Within HISS, Co₂Nb (No. 194) (under biaxial strain of -0.8% in the (0001) plane) (remark: doubtful: the run may have ended in a false, metastable or unconverged electronic or spin state) is found to have a density of states within about 0.4 eV of the Fermi energy of 0.371 states/eV per atom, an electron spin polarization in an energy window around E_F of 18.20 % and a highest spin magnetic moment among all atomic sites of 2.048 μB.
Within WC, Bi2InS4I (C2/m) (-1.5% biaxial strain in the (001) plane) is found to have a calculated lowest direct bandgap of 1.278 eV.
WHfS2Te2 (P-3m1) (at 4.5 GPa) was studied in HSE06+D3(BJ), where its calculated electronic band gap equals 0.00 eV.
La₂RbKO₄ (No. 187) was studied in r2SCAN, where its volume equals 19.2 Å³ per atom.
Within rSCAN, MnY₂S₄ (No. 227) is found to have an average electron effective mass of 0.29 m_0.
Within r2SCAN+rVV10, GeSe (No. 216) (pressurized to 2 GPa) is found to have a calculated electronic band gap of 0.00 eV. In the lab, GeSe (orthorhombic) at ambient pressure shows a band gap of 1.2 eV (approximate value).
Within LDA, NiCaO₂ (No. 123) (pressurized to 12 GPa) is found to have a density of states within about 0.2 eV of the Fermi energy of 0.691 states/eV per atom, an avg. Fermi velocity v_F of 2.195 10⁵ m/s and a highest spin magnetic moment among all atomic sites of 0.173 μB.
Within WC, SiSn (No. 186) (remark: without LO-TO splitting) is found to have an ω_max(Γ) of 347 1/cm.
Within evGW0@r2SCAN, SnSc₂MgO₆ (No. 164) is found to have a threshold energy for strong absorption (10 per micrometer) of 5.635 eV, a R(589 nm) of 10.05 %, a n(589 nm) of 1.928, an optical extinction coefficient at a wavelength of 589 nm of 0.000, a n(193 nm) of 2.216 and an optical extinction coefficient at a wavelength of 193 nm of 0.314.
Within PBEsol, Al₆AsP₅ (No. 8) is found to have a calculated lowest direct bandgap of 1.592 eV.
Within HSE06, Cu₅MnSb (No. 123) (remark: doubtful: it includes the strain energy of another functional's geometry) is found to have a heat of formation of 0.10 eV/atom.
Cu4Hf2Te5S (Cm) was studied in LDA (remark: doubtful: the gap is so narrow that the bands may be inverted), where its hole eff. mass (directional harmonic avg.) equals 0.258 m_0.
Within PBEsol, CePt2Zn3 (P6/mmm) (-3% biaxial strain in the (0001) plane) is found to have a lattice parameter along the a axis of 5.105 Å, a c of 4.405 Å, a density of 12.13 g cm⁻³, a ⟨d_NN⟩ of 2.651 Å, a shortest bond length from Zn to its first coordination sphere of 2.553 Å and a distance from Zn to its farthest first-shell neighbor of 2.650 Å.
C18Br2F10N2S2 (P21/c) was studied in HSE06+D3, where its calculated electronic band gap equals 3.21 eV.
Within HSEsol, Sn₂GaAu₂ (No. 36) is found to have a calculated electronic band gap of 0.00 eV.
Within rigid-ion Morse (force field), BaSiO3 (P212121) (-3.6% biaxial strain in the (100) plane) is found to have a ΔE vs. the undeformed cell of 11.70 meV atom⁻¹ and an avg. in-plane stress (+ = tension) of -3.351 GPa.